{"formula": "TiSi2O6", "sg": "C2", "case": "+1% axial strain in the [010] direction", "xc": "LAK", "volume [A^3/atom]": 14.3}
{"formula": "GeSb2Se2Te2", "sg": "R-3m", "xc": "DFT-LDA", "volume [A^3/atom]": 26.3}